compound & symmetry & system & method & remark & result \\
\hline
ZnRhTe & F-43m & - & DFT (r2SCAN) & - & ΔE_f -0.31 eV/atom \\
Pt2NiZn & Pmmm & spins ferromagnetic & DFT-PBEsol & - & magnetization M 0.23 μB/atom \\
Sc5Ge3 & P6_3/mcm & +3% biaxial strain in the (0001) plane, other dimensions held & DFT (r2SCAN) & doubtful: the average over energy may be far from the value at the Fermi level itself, and can even change the other way & density of states within about 0.4 eV of the Fermi energy 0.646 states/eV per atom \\
PtNiGeSi & P4mm & - & DFT (LDA) & - & volume 13.5 Å³ per atom \\